First-principles data

formula, system, theory, remark, result
amorphous gallium-zinc oxide (1:2 Ga:Zn), "Zn atom (bonded to 4 O; 2.81 Å from the defect) at interstitial H (charge +1; as a hydroxyl; nearest metals Zn at 2.5 Å, Zn at 2.5 Å, Zn at 2.5 Å, Zn at 2.8 Å and Zn at 2.8 Å)", HSE06 on r2SCAN geometries, such values missed their lab check; a learned potential made the glass, C_Q (e²qQ/h) of ⁶⁷Zn -21.9 MHz
amorphous indium-zinc oxide (1:2 In:Zn), "Zn atom (bonded to 4 O at 1.88 to 1.96 Å), defect-free, quenched sample 4", HSE06 on r2SCAN geometries, such values missed their lab check; a learned potential made the glass, C_Q (e²qQ/h) of ⁶⁷Zn 19.1 MHz
amorphous indium-zinc oxide (1:5 In:Zn), "Zn atom (bonded to 4 O; 3.50 Å from the defect) at an O vacancy holding two H (charge +2; as one H on metal and a hydroxyl; the missing O was bonded to 2 In and 2 Zn; nearest metals Zn at 1.8 Å, In at 2.4 Å, In at 2.4 Å, Zn at 2.8 Å and Zn at 3.6 Å)", r²SCAN, such values missed their lab check; a learned potential made the glass, C_Q (e²qQ/h) of ⁶⁷Zn 14.1 MHz; asymmetry parameter η of the electric field gradient tensor 0.33
amorphous gallium-zinc oxide (1:5 Ga:Zn), "Zn atom (bonded to 4 O; 3.90 Å from the defect) at an O vacancy holding two H (charge +2; as one H on metal and a hydroxyl; the missing O was bonded to 4 Zn; nearest metals Zn at 1.9 Å, Zn at 1.9 Å, Zn at 2.3 Å, Zn at 2.9 Å and Zn at 3.1 Å)", HSE06 on r2SCAN geometries, such values missed their lab check; a learned potential made the glass, C_Q (e²qQ/h) of ⁶⁷Zn -44.4 MHz
"In-Ga-Zn oxide (amorphous, 5:1:6 metal atomic ratio)", "Zn atom (bonded to 5 O at 1.95 to 2.24 Å), defect-free, quenched sample 5", HSE06 on r2SCAN geometries, "such values missed their lab check; a learned potential made the glass; the sign means little, as η is near 1", C_Q (e²qQ/h) of ⁶⁷Zn -25.5 MHz
amorphous indium-zinc oxide (1:3 In:Zn), "Zn atom (bonded to 4 O; 2.91 Å from the defect) at an O vacancy (charge +2; the missing O was bonded to 2 In and 2 Zn; nearest metals Zn at 2.1 Å, Zn at 2.5 Å, In at 2.5 Å, Zn at 2.9 Å and In at 2.9 Å)", r²SCAN, such values missed their lab check; a learned potential made the glass; includes a lasting rearrangement of the glass, C_Q (e²qQ/h) of ⁶⁷Zn -18.9 MHz; asymmetry parameter η of the electric field gradient tensor 0.84
amorphous indium-zinc oxide (5:1 In:Zn), "Zn atom (bonded to 4 O; 3.72 Å from the defect) at an O vacancy holding one H (charge +1; as H on metal; the missing O was bonded to 3 In; nearest metals In at 1.9 Å, In at 2.0 Å, In at 2.1 Å, In at 3.6 Å and In at 3.7 Å)", HSE06 on r2SCAN geometries, such values missed their lab check; a learned potential made the glass, C_Q (e²qQ/h) of ⁶⁷Zn 18.8 MHz
amorphous gallium-zinc oxide (1:1 Ga:Zn), "Zn atom (neighbours O at 1.85, 1.92 and 1.95 Å; nearest metal Ga at 2.64 Å; 2.34 Å from the defect) at an O vacancy (charge +2; the missing O was bonded to 1 Ga and 3 Zn; nearest metals Ga at 2.1 Å, Zn at 2.2 Å, Zn at 2.3 Å, Zn at 2.4 Å and Zn at 3.7 Å)", HSE06 on r2SCAN geometries, such values missed their lab check; a learned potential made the glass, C_Q (e²qQ/h) of ⁶⁷Zn 49.6 MHz; asymmetry parameter η of the electric field gradient tensor 0.72
amorphous In-Ga-Zn oxide (In:Ga:Zn = 2:1:3), "Zn atom (bonded to 4 O; 3.73 Å from the defect) at an O vacancy holding one H (charge +1; as H on metal; the missing O was bonded to 2 In, 1 Ga and 1 Zn; nearest metals Ga at 1.7 Å, In at 2.2 Å, In at 2.5 Å, Zn at 2.5 Å and Ga at 3.2 Å)", r²SCAN, such values missed their lab check; a learned potential made the glass, C_Q (e²qQ/h) of ⁶⁷Zn 21.1 MHz; asymmetry parameter η of the electric field gradient tensor 0.51
"In-Ga-Zn oxide (amorphous, 1:3:6 metal atomic ratio)", "Zn atom (bonded to 5 O; 3.70 Å from the defect) at an O vacancy (charge +2; the missing O was bonded to 1 Ga and 2 Zn; nearest metals Zn at 2.3 Å, Zn at 2.4 Å, Ga at 2.5 Å, Zn at 2.9 Å and Ga at 3.0 Å)", LAK on r2SCAN geometries, such values missed their lab check; a learned potential made the glass, C_Q (e²qQ/h) of ⁶⁷Zn 14.5 MHz
"In-Ga-Zn oxide (amorphous, 3:1:1 metal atomic ratio)", "Zn atom (bonded to 5 O; 3.99 Å from the defect) at an O vacancy holding two H (charge +2; as one H on metal and a hydroxyl; the missing O was bonded to 1 In and 2 Ga; nearest metals Ga at 1.9 Å, Ga at 2.2 Å, In at 2.8 Å, In at 3.4 Å and In at 3.5 Å)", r²SCAN, such values missed their lab check; a learned potential made the glass, C_Q (e²qQ/h) of ⁶⁷Zn -18.9 MHz; asymmetry parameter η of the electric field gradient tensor 0.09
amorphous indium-zinc oxide (2:1 In:Zn), "Zn atom (bonded to 4 O; to 5 O without the defect; 3.34 Å from the defect) at interstitial H (charge -1; as H on metal; nearest metals Zn at 1.7 Å, In at 2.1 Å, In at 3.0 Å, Zn at 3.3 Å and In at 3.9 Å)", r²SCAN, such values missed their lab check; a learned potential made the glass; usually not the lowest form at this charge, C_Q (e²qQ/h) of ⁶⁷Zn 27.3 MHz; asymmetry parameter η of the electric field gradient tensor 0.50
amorphous Ga-Zn oxide (Ga:Zn = 2:1), "Zn atom (with a share of the trapped electrons; neighbours O at 1.95, 1.98 and 2.03 Å; nearest metal Zn at 2.45 Å; 2.58 Å from the defect) at interstitial H (charge -1; as a hydroxyl; nearest metals Zn at 2.3 Å, Ga at 2.4 Å, Ga at 2.5 Å, Zn at 2.6 Å and Ga at 3.3 Å)", r²SCAN, such values missed their lab check; a learned potential made the glass; it may ionize in a larger cell; metals trap two of the electrons, C_Q (e²qQ/h) of ⁶⁷Zn 13.3 MHz; asymmetry parameter η of the electric field gradient tensor 0.16
"In-Ga-Zn oxide (amorphous, 2:1:2 metal atomic ratio)", "Zn atom (bonded to 4 O; 2.36 Å from the defect) at an O vacancy holding two H (charge 0; as two H on metals; the missing O was bonded to 3 In and 1 Zn; nearest metals In at 2.0 Å, Zn at 2.1 Å, In at 2.2 Å, In at 2.3 Å and Zn at 3.6 Å)", LAK on r2SCAN geometries, such values missed their lab check; a learned potential made the glass, C_Q (e²qQ/h) of ⁶⁷Zn -23.1 MHz
"InGaZnO4 (amorphous, quench rate = 270 K/ps)", "Zn atom (with a share of the trapped electrons; neighbours O at 2.01, 2.02 and 2.26 Å; nearest metal Zn at 2.84 Å; 1.58 Å from the defect) at an O vacancy with one H 2.3 Å away (charge -1; as H on metal; the missing O was bonded to 2 In and 2 Zn; the metals nearest to the vacant site are Zn at 1.6 Å, In at 1.8 Å, Zn at 1.9 Å, In at 2.3 Å and Ga at 3.4 Å)", LAK on r2SCAN geometries, "such values missed their lab check; a learned potential made the glass; it may ionize in a larger cell; metals trap two of the electrons, and in HSE06 such forms are almost never as stable as charge +1; the sign means little, as η is near 1", C_Q (e²qQ/h) of ⁶⁷Zn -20.1 MHz; asymmetry parameter η of the electric field gradient tensor 0.88